{"formula": "heterostructure of monolayer PtSe2 on polar monolayer CuInP2Se6", "case": "√3×√3 PtSe2 on the Cu-free side of the 1×1 polar layer, rotated 30°, polar layer strained to match and polarized away from the interface", "xc": "rev-vdW-DF2", "remark": "not checked against measurements", "interlayer binding energy [meV/Å^2]": 19.61, "perpendicular distance between facing atomic planes of neighbouring layers [Å]": 2.960, "electrostatic potential step ΔV (upper minus lower vacuum) [V]": -0.497}